Computed values

[scalar-relativistic CCSD(T)] pair of neutral Cs and Os atoms in vacuum, most stable electronic state found, E = 0 for the dissociated atoms (remark: not checked against measurements): pair potential V(r) at r = 1.1 Å = 214.7 eV
[RPBE] theta-CuAl2 [I4/mcm], Ir on Cu's site (remark: not checked against measurements): relaxation volume ΔV_rel = 3.4 Å^3, dE_f/dε for biaxial strain in the (001) plane, tension positive = -25 meV/%, ∂E_form/∂ε for [100] uniaxial loading with free lateral relaxation, tensile strain positive = -8 meV/%